DFT results

Calculations on an isolated pair of neutral V and Ni atoms (lowest electronic state found, relative to the separate atoms) with scalar-relativistic Hartree-Fock (remark: not checked against measurements) yield an interaction energy (0.5 Å apart) of 1102.2 eV, an interaction energy (0.6 Å apart) of 562.1 eV, an interaction energy (0.7 Å apart) of 308.2 eV, an interaction energy (0.8 Å apart) of 180.7 eV, an interaction energy (0.9 Å apart) of 110.2 eV and an interaction energy (1 Å apart) of 68.31 eV.

Calculations on a free pair of neutral silicon and platinum atoms (lowest electronic state found, relative to the separate atoms) with scalar-relativistic ωB97M-V (remark: not checked against measurements) yield an interaction energy (0.25 Å apart) of 10163.9 eV, an interaction energy (0.3 Å apart) of 6501.8 eV, an interaction energy (0.35 Å apart) of 4370.5 eV, an interaction energy (0.4 Å apart) of 3042.4 eV, an interaction energy (0.45 Å apart) of 2161.8 eV and an interaction energy (0.5 Å apart) of 1562.1 eV.

Calculations on a free pair of neutral fluorine and sodium atoms (lowest electronic state found, relative to the separate atoms) with scalar-relativistic PBE0 (remark: not checked against measurements) yield an interaction energy (0.35 Å apart) of 719.9 eV, an interaction energy (0.4 Å apart) of 503.8 eV, an interaction energy (0.45 Å apart) of 359.1 eV, an interaction energy (0.5 Å apart) of 260.7 eV, an interaction energy (0.6 Å apart) of 145.4 eV and an interaction energy (0.7 Å apart) of 87.92 eV.

With scalar-relativistic Hartree-Fock, we obtain for a free pair of neutral indium and lanthanum atoms (lowest electronic state found, relative to the separate atoms) (remark: not checked against measurements) an interaction energy (2.4 Å apart) of 1.803 eV, an interaction energy (2.6 Å apart) of 0.369 eV and an interaction energy (2.8 Å apart) of -0.310 eV.